{"formula": "bare Ru(0001)", "case": "reaction Ru(acac)2(CO)2 → Ru(acac)2(CO)* + CO* (Ru(acac)2(CO)2 = bis(acetylacetonato)dicarbonylruthenium) at a full inhibitor layer of butanethiol (bound by BuSH → C4H9S* + ½ H2; 5.7 per nm²), less one molecule per cell,, 1.57 nm² cell", "xc": "rev-vdW-DF2//r2SCAN+rVV10", "remark": "not checked against measurements; a product has no bond to the surface, and might desorb; other bonds change too; the inhibitors move aside, over an unknown barrier", "ΔE, separated reactants → adsorbed products [eV]": 2.03}
{"formula": "monoclinic HfO₂(001) (aminated, bridging NH₂: 3.8 nm⁻², bridging OH: 3.8 nm⁻²)", "case": "reaction N-H* + MoO2Cl2 → N-MoO2Cl* + HCl, surface cell area 1.06 nm²", "xc": "r2SCAN+rVV10", "remark": "not checked against measurements; the slab has a lower form", "ΔE, separated reactants → adsorbed products [eV]": -1.27, "reaction energy from the separated reactants to the separated products [eV]": -0.62, "ΔE_des (gaseous product) [eV]": 0.65}
{"formula": "amorphous SiO2 with 4.1 OH per nm²", "case": "reaction C2F3O2* + H2O → CF3COOH + OH* at a full inhibitor layer of CF3COOH (bound by CF3COOH + OH* → C2O2F3* + H2O; 3.4 per nm²), 1.45 nm² cell", "xc": "HSE06-D3(BJ)//r2SCAN+rVV10", "remark": "r2SCAN+rVV10 missed its lab check on layers' densities and losses; one patch of a glass that a learned potential made; the slab has a lower form", "ΔE, separated reactants → adsorbed products [eV]": -0.43, "reaction energy from the separated reactants to the separated products [eV]": 0.27, "net reaction energy with reactants and products at infinite separation and the surface annealed [eV]": -0.09, "ΔE_des (gaseous product) [eV]": 0.70}
{"formula": "amorphous MoO3 with 4.1 OH per nm² (a model of molybdenum's native oxide)", "case": "reaction [C2H5O]* + Ru(tmm)(CO)3 → [C2H5O]Ru(tmm)(CO)2* + CO (Ru(tmm)(CO)3 = tricarbonyl(trimethylenemethane)ruthenium) at a full inhibitor layer of ethanol (bound by EtOH + OH* → C2H5O* + H2O; 3.4 per nm²), 1.46 nm² cell", "xc": "r2SCAN+rVV10", "remark": "not checked against measurements; a structure isn't fully relaxed; one patch of a glass that a learned potential made", "ΔE, separated reactants → adsorbed products [eV]": 1.14}